1. CdSnSiGeO7 in P1: mBJ electron band mass 0.40 m_0